Task: estimate the HSE06 result for CaGa2O4 (Fd-3m).
Answer: calculated max. energy gap near E_F 4.551 eV and calculated energy gap between occupied and unoccupied states 4.551 eV

Q: What does optB88-vdW give for Rb substituting for Ba in cubic perovskite BaNbO3 (Pm-3m) (1 in 8) (remark: doubtful: it includes the strain energy of another functional's geometry)?
A: The substitution energy is 1.32 eV.

Q: What does r2SCAN give for a neutral Sc-on-Pd antisite (next to 4 Ga, 3 Mg and 1 Sc) in MgScPd4Ga2 (R-3m) (32-atom cell)?
A: The DOS near E_F (about ±0.4 eV) is 0.458 states/eV per atom.

Q: What does HISS give for Nb5Si2P (Fmmm, #69)?
A: The DOS near E_F (about ±0.4 eV) is 0.389 states/eV per atom.

Q: What does HISS give for Ti4NiZn (101) (P4/mmm, #123) (11.4 Å film)?
A: The calculated band gap E_g is 0.00 eV.

Q: What does r2SCAN+D3(BJ) give for a sheet of SrS2O6 (R3) (1 layer)?
A: The energy of cleavage is 0.12 J/m^2.

Q: What does rev-vdW-DF2 give for Ti replacing Ca in CaNiAsN (P4/nmm, #129) (1 in 8) (remark: doubtful: it includes the strain energy of another functional's geometry)?
A: The substitution energy is 0.65 eV.

Task: estimate the HISS result for Ag3Te (P63/mmc, #194).
Answer: DOS near E_F (about ±0.2 eV) 0.107 states/eV per atom

Task: estimate the HSE06 result for the (110) surface of MgScNiCu (F-43m) (8.8 Å film).
Answer: DOS near E_F (about ±0.2 eV) 0.494 states/eV per atom

Q: What does MACE-MPA-0 (machine-learned potential) give for Sr4SiGeO8 (F222, #22)?
A: The polycrystalline transverse sound velocity is 2.819 km s⁻¹ and the Debye temperature Θ_D from the average sound velocity is 371.4 K.

Task: estimate the r2SCAN result for Cs4Co2SeS3F2 (Cm) (remark: doubtful).
Answer: hole effective mass (harmonic mean over directions) 1.956 m_e

Q: What does PBEsol give for Rb4SSe (P4/mmm, #123)?
A: The atomic volume is 39.7 Å^3/atom.

Q: What does rMS-RPBEl give for Hf2Ti3CN4 (110) (I4mm, #107) (6.5 Å film) (remark: doubtful: it includes the strain energy of another functional's geometry)?
A: The E_surf is 1.30 J/m^2.

Task: estimate the r2SCAN+D3(BJ) result for KOsOBr4 (C2/m, #12).
Answer: DOS near E_F (about ±0.2 eV) 0.526 states/eV per atom, spin polarisation of the electronic states near the Fermi level -47.20 % and largest on-site spin moment 0.363 μB

Q: What does PBEsol give for a neutral As antisite on the In site (next to 2 As and 2 Sb) in In2Al5AsSb6 (Imm2, #44) (28-atom cell, from the pure elements)?
A: The E_f is 1.38 eV.

Q: What does PBEsol give for MgCd3Se2Te2 (Cm)?
A: The polycrystalline transverse sound velocity is 1.648 km s⁻¹ and the Debye temperature Θ_D from the average sound velocity is 176.5 K.

Q: What does rev-vdW-DF2 give for a sheet of Mo2ReS4Se2 (Cm) (1 layer)?
A: The formation energy per atom is -0.63 eV atom⁻¹.

Q: What does vdW-DF-C09 give for Ba2TiRuO6 (Cmmm, #65)?
A: The DOS near E_F (about ±0.4 eV) is 0.410 states/eV per atom, the spin polarisation of the electronic states near the Fermi level is -1.83 % and the largest on-site spin moment is 0.268 μB.

Q: What does r2SCAN give for the (100) surface of stishovite (silicon(IV) oxide) (6.3 Å film)?
A: The E_surf is 1.37 J/m^2.
When SiO2 (phase not stated) is measured, the mean surface energy is 0.287 J/m².

Q: What does r2SCAN+rVV10 give for Al substituting for Sn (next to 6 S) in Sn2S3Se (P3m1) (1 in 8) (remark: doubtful: it includes the strain energy of another functional's geometry)?
A: The substitution energy is -0.36 eV.

Task: estimate the r2SCAN result for LaPtGa2Al (100) (Imm2, #44) (17.0 Å film).
Answer: avg. NN distance r_NN 2.638 Å, film thickness measured between the outermost atomic centers 15.26 Å and shortest interatomic contact 2.424 Å

Task: estimate the r2SCAN result for CoNiCu4 (P3m1, #156).
Answer: DOS near E_F (about ±0.2 eV) 0.583 states/eV per atom, spin polarisation of the electronic states near the Fermi level -51.49 % and largest on-site spin moment 1.922 μB

Q: What does r2SCAN give for a neutral Sb vacancy (3-fold site) in a sheet of ScBiSb2Se6 (20-atom cell, from the pure elements)?
A: The E_f is 2.45 eV.

Task: estimate the LDA result for a neutral Ru antisite on the Pt site in Ru2PtAg (Cm, #8) (36-atom cell).
Answer: DOS near E_F (about ±0.4 eV) 0.896 states/eV per atom